Ga11GeSe6S6 (P3), middle pair by rVV10 → interaction energy of the pair (negative for attraction) -0.774 eV
rubidium lithium rhodium hydride (Rb$_2$LiRhH$_6$) (P-3m1), (11-20)-oriented surface, film thickness 11.8 Å by r2SCAN+D3(BJ) → surface energy 0.46 J/m²
Mg$_2$Pd$_4$Sn$_3$ intermetallic (C2/m), (110)-oriented surface, film thickness 7.8 Å by SCAN+rVV10 (remark: doubtful: it includes the strain energy of another functional's geometry) → surface energy 1.13 J/m²
Fe3PtNi2 (Cmmm), (100) surface, 7.2 Å film by DFT (LDA) → work function 4.79 eV
geikielite (MgTiO$_3$), substitutional Bi on the Mg site, 1 of 8 replaced by DD-r2SCANH → computed widest gap near the Fermi level 2.621 eV, computed gap between filled and empty levels 2.095 eV, net spin moment of the cell 1 μB, largest spin moment on one atom 0.649 μB [experiment: undoped MgTiO3 (R-3): band gap 3.7 eV (298 K)]
beta-As2Te3 (R-3m), sheet, 2 layers by rVV10 → electron affinity 4.58 eV
CsSiP2O7F (P21), Sn substituting for P (site 2 of 2), 1 in 8 by DFT (LDA) (remark: doubtful: it includes the strain energy of another functional's geometry) → substitution energy 6.72 eV
CaAgGa$_4$ intermetallic (C2/m), (001)-oriented surface, film thickness 15.5 Å by DFT-HSE06 (remark: doubtful: it includes the strain energy of another functional's geometry) → surface energy 0.95 J/m²